DFT results

Calculations on vacancy-compensated Gd-doped Pca2₁ ZrO₂, Gd on 6.25% of cation sites and vacancies on 1.56% of O sites (coherently strained (001) film, -1% biaxial, disorder represented by one Zr₃₀Gd₂O₆₃ quasirandom cell, single ferroelectric domain, 1-axis long, 3-axis parallel to the fluorite-referenced polarization) with GGA-PBEsol (remark: not checked against measurements) yield an elastic constant C44 of 70 GPa, an elastic constant C55 of 76 GPa and an elastic constant C66 of 113 GPa. With LDA, we obtain for polar orthorhombic ZrO₂ containing Si on 12.5% of the cation sites in a planar arrangement, adjacent cation planes normal to the a axis being filled in turn (cell and ions relaxed to zero stress, Zr₂₈Si₄O₆₄ cell, single-domain state, 1 along the long axis, 3 along P measured from the fluorite phase) (remark: not checked against measurements) an elastic constant C44 of 79 GPa, an elastic constant C55 of 67 GPa and an elastic constant C66 of 109 GPa. With r²SCAN, we obtain for polar orthorhombic (Pca21) Hf0.5Zr0.5O2 with La on 3.12% of the cation sites, Sc on 3.12% of the cation sites and compensating vacancies on 1.56% of the O sites (stress-free, one quasi-random Hf15Zr15LaScO63 cell, single domain, axis 1 the long one and 3 along the polarization as counted from fluorite) (remark: not checked against measurements) an elastic constant C44 of 87 GPa, an elastic constant C55 of 81 GPa and an elastic constant C66 of 114 GPa. With r2SCAN+rVV10, we obtain for vacancy-compensated Ga-doped Pca2₁ ZrO₂, Ga on 6.25% of cation sites and vacancies on 1.56% of O sites (coherently strained (001) film, -2% biaxial, disorder represented by one Zr₃₀Ga₂O₆₃ quasirandom cell, single ferroelectric domain, 1-axis long, 3-axis parallel to the fluorite-referenced polarization) (remark: not checked against measurements) an elastic constant C44 of 74 GPa, an elastic constant C55 of 74 GPa and an elastic constant C66 of 119 GPa. With HSE, we obtain for the polar o-phase of ZrO₂ (Pca2_1) with Ge substituting 3.12% of the cations and 1.56% of the O sites left vacant without charge compensation (at zero stress, single quasirandom Zr₃₁GeO₆₃ supercell without domain walls, tensor axes: 1 long axis, 3 along P (P = 0 in fluorite)) (remark: not checked against measurements) an elastic constant C44 of 85 GPa, an elastic constant C55 of 76 GPa and an elastic constant C66 of 110 GPa. With r²SCAN, we obtain for vacancy-compensated Mg-doped Pca2₁ Hf₀.₅Zr₀.₅O₂, Mg on 6.25% of cation sites and vacancies on 3.12% of O sites (coherently strained (001) film, +2% biaxial, disorder represented by one Hf₁₅Zr₁₅Mg₂O₆₂ quasirandom cell, single ferroelectric domain, 1-axis long, 3-axis parallel to the fluorite-referenced polarization) (remark: not checked against measurements) an elastic constant C44 of 71 GPa, an elastic constant C55 of 56 GPa and an elastic constant C66 of 82 GPa. Calculations on La–Ce co-doped polar o-phase HfO₂ (Pca2_1) with La on 6.25% and Ce on 3.12% of cation sites, compensated by vacancies on 1.56% of O sites (at zero stress, single quasirandom Hf₂₉La₂CeO₆₃ supercell without domain walls, tensor axes: 1 long axis, 3 along P (P = 0 in fluorite)) with LDA (remark: not checked against measurements) yield an elastic constant C44 of 88 GPa, an elastic constant C55 of 83 GPa and an elastic constant C66 of 118 GPa. With LDA, we obtain for polar o-ZrO₂ co-doped on the cation sublattice with Ga (12.5%) and Ta (12.5%) (at zero stress, single quasirandom Zr₂₄Ga₄Ta₄O₆₄ supercell without domain walls, tensor axes: 1 long axis, 3 along P (P = 0 in fluorite)) (remark: not checked against measurements; linear only in small strains) an elastic constant C44 of 70 GPa, an elastic constant C55 of 70 GPa and an elastic constant C66 of 105 GPa. With r²SCAN, we obtain for vacancy-compensated Ba-doped Pca2₁ HfO₂, Ba on 3.12% of cation sites and vacancies on 1.56% of O sites (coherently strained (001) film, -2% biaxial, disorder represented by one Hf₃₁BaO₆₃ quasirandom cell, single ferroelectric domain, 1-axis long, 3-axis parallel to the fluorite-referenced polarization) (remark: not checked against measurements) an elastic constant C44 of 98 GPa, an elastic constant C55 of 98 GPa and an elastic constant C66 of 140 GPa. With GGA-PBEsol, we obtain for vacancy-compensated Zn-doped Pca2₁ Hf₀.₅Zr₀.₅O₂, Zn on 3.12% of cation sites and vacancies on 1.56% of O sites (coherently strained (001) film, -2% biaxial, disorder represented by one Zr₁₆Hf₁₅ZnO₆₃ quasirandom cell, single ferroelectric domain, 1-axis long, 3-axis parallel to the fluorite-referenced polarization) (remark: not checked against measurements) an elastic constant C44 of 81 GPa, an elastic constant C55 of 87 GPa and an elastic constant C66 of 131 GPa. Calculations on polar o-HfO₂ with 25% of the cations replaced by Zr (at zero stress, single quasirandom Hf₂₄Zr₈O₆₄ supercell without domain walls, tensor axes: 1 long axis, 3 along P (P = 0 in fluorite)) with r2SCAN+rVV10 (remark: not checked against measurements) yield an elastic constant C44 of 96 GPa, an elastic constant C55 of 98 GPa and an elastic constant C66 of 139 GPa. Calculations on Hf₀.₅Zr₀.₅O₂ in space group Pca2₁ (No. 29) (coherently strained (001) film, -3% biaxial, disorder represented by one Hf₁₆Zr₁₆O₆₄ quasirandom cell, single ferroelectric domain, 1-axis long, 3-axis parallel to the fluorite-referenced polarization) with GGA-PBEsol (remark: not checked against measurements) yield an elastic constant C44 of 91 GPa, an elastic constant C55 of 105 GPa and an elastic constant C66 of 155 GPa.